{"formula": "At2H4N", "sg": "P4_2/nmc", "xc": "r²SCAN+rVV10", "nearest neighbours (N–H) [Å]": 1.03, "nearest neighbours (H–At) [Å]": 2.73}
{"formula": "BeN4SrZr2", "sg": "Cmcm", "xc": "r2SCAN", "nearest neighbours (Be–N) [Å]": 1.72, "nearest neighbours (Zr–N) [Å]": 2.18, "nearest neighbours (Sr–N) [Å]": 2.65}
{"formula": "InMnSe3Y", "sg": "P2_1/m", "xc": "r²SCAN+rVV10", "nearest neighbours (Mn–Se) [Å]": 2.50, "nearest neighbours (Y–Se) [Å]": 2.80, "nearest neighbours (In–Se) [Å]": 3.11}
{"formula": "Bi3O12Yb4", "sg": "P1", "xc": "r2SCAN", "nearest neighbours (Bi–O) [Å]": 2.09, "nearest neighbours (Yb–O) [Å]": 2.18}
{"formula": "Al3CoLa", "sg": "Pnma", "xc": "r2SCAN", "nearest neighbours (Co–Al) [Å]": 2.36, "nearest neighbours (La–Co) [Å]": 3.11}
{"formula": "AgNbS4Ta", "sg": "P3m1", "xc": "r²SCAN+rVV10", "nearest neighbours (Ag–S) [Å]": 2.40, "nearest neighbours (Ta–S) [Å]": 2.45, "nearest neighbours (Nb–S) [Å]": 2.46}
{"formula": "AlNaO7P2", "sg": "P2_1/c", "xc": "r2SCAN", "nearest neighbours (P–O) [Å]": 1.50, "nearest neighbours (Al–O) [Å]": 1.85, "nearest neighbours (Na–O) [Å]": 2.35}
{"formula": "Sc3Ni8Sb", "sg": "R3m", "xc": "r2SCAN", "nearest neighbours (Ni–Ni) [Å]": 2.39, "nearest neighbours (Sc–Ni) [Å]": 2.79, "nearest neighbours (Ni–Sb) [Å]": 2.83}